DFT results

- ordered Zn0.5Cd0.5O in P4/mmm, tetragonal: DFT (LDA) DOS within ~0.2 eV of EF 0.109 states/eV per atom
- ReTe2, sheet: DFT-r2SCAN DOS within ~0.2 eV of EF 0.581 states/eV per atom
- MnFe in Pm-3m, cubic, +3% strain along [111], no Poisson relaxation: WC DOS within ~0.2 eV of EF 1.160 states/eV per atom, mean Fermi velocity ⟨vF⟩ 3.033 10⁵ m/s, spin polarization ratio near the Fermi energy 51.24 %, maximum site-projected spin moment 1.669 Bohr magnetons
- Zr2CSi in Pmc2_1, orthorhombic: DFT-r2SCAN DOS within ~0.2 eV of EF 0.227 states/eV per atom
- Cu2SnF6 in P-31m, trigonal: DFT-PBEsol (remark: doubtful) DOS within ~0.2 eV of EF 0.772 states/eV per atom
- Ge3Sn in R3m: DFT (LDA) DOS within ~0.2 eV of EF 0.063 states/eV per atom
- CoNiAl2 in Pmn2_1, orthorhombic: DFT-PBEsol DOS within ~0.2 eV of EF 0.649 states/eV per atom
- TaW2SiGe5 in Cm, monoclinic: DFT-PBE DOS within ~0.2 eV of EF 0.314 states/eV per atom
- PtCu6 in R-3m, rhombohedral, at a pressure of 2.5 GPa: DFT-PBEsol DOS within ~0.2 eV of EF 0.323 states/eV per atom
- HgSbSe2 in P3m1, trigonal: LDA (VWN) DOS within ~0.2 eV of EF 0.627 states/eV per atom, mean Fermi velocity ⟨vF⟩ 2.635 10⁵ m/s
- vulcanite CuTe: r2SCAN+rVV10 DOS within ~0.2 eV of EF 0.330 states/eV per atom, mean Fermi velocity ⟨vF⟩ 7.637 10⁵ m/s
- MoP in P-6m2, hexagonal: DFT-PBEsol DOS within ~0.2 eV of EF 0.385 states/eV per atom, mean Fermi velocity ⟨vF⟩ 6.294 10⁵ m/s, direction-averaged Drude plasma frequency 5.546 eV, ħω_p,ab 5.250 eV, c-axis Drude plasma frequency 6.096 eV, directionally averaged resistivity–mean free path product 11.06 10⁻¹⁶ Ω m²
- Mn3Ni3Sn2 in Pm, +1.2% uniaxial strain along [100]: DFT-r2SCAN DOS within ~0.2 eV of EF 0.508 states/eV per atom, spin polarization ratio near the Fermi energy -9.40 %, maximum site-projected spin moment 3.776 Bohr magnetons
- SiGe in I-4m2: DFT-PBE DOS within ~0.2 eV of EF 0.362 states/eV per atom, mean Fermi velocity ⟨vF⟩ 13.19 10⁵ m/s
- CoRuNiSi6 in P3m1, trigonal: DFT-r2SCAN DOS within ~0.2 eV of EF 0.314 states/eV per atom
- W in Fm-3m: DFT-PBEsol DOS within ~0.2 eV of EF 1.265 states/eV per atom, mean Fermi velocity ⟨vF⟩ 4.869 10⁵ m/s
- ZnAg2Sn in Fm-3m, cubic: MS2 DOS within ~0.2 eV of EF 0.328 states/eV per atom, mean Fermi velocity ⟨vF⟩ 10.85 10⁵ m/s
- Ta4Nb2N3 in Cm, +2% biaxial strain in the (001) plane, other dimensions held: DFT-r2SCAN DOS within ~0.2 eV of EF 0.359 states/eV per atom, E_strained − E_unstrained 20.23 meV atom⁻¹, average in-plane normal stress (+ tensile, − compressive) 11.92 GPa
- ScBN2 in P4/mmm, tetragonal: DFT (LDA) (remark: doubtful) DOS within ~0.2 eV of EF 0.148 states/eV per atom
- Ti2Co3Ag in R-3m, rhombohedral: revTPSS (remark: doubtful) DOS within ~0.2 eV of EF 1.234 states/eV per atom, spin polarization ratio near the Fermi energy -30.14 %, maximum site-projected spin moment 1.335 Bohr magnetons
- NiRu in Pmm2, orthorhombic, constrained to the NiFe lattice: DFT (LDA) DOS within ~0.2 eV of EF 1.056 states/eV per atom
- Ag2Cu2Al3 in I4mm, tetragonal, (001) plane strained biaxially by +1%: DFT-r2SCAN DOS within ~0.2 eV of EF 0.202 states/eV per atom, E_strained − E_unstrained 0.848 meV atom⁻¹, average in-plane normal stress (+ tensile, − compressive) 0.945 GPa
- Si2CGe in R3m: DFT-PBEsol DOS within ~0.2 eV of EF 0.139 states/eV per atom
- TiCrMo2N4 in P3m1, at 2.5 GPa: LAK DOS within ~0.2 eV of EF 0.427 states/eV per atom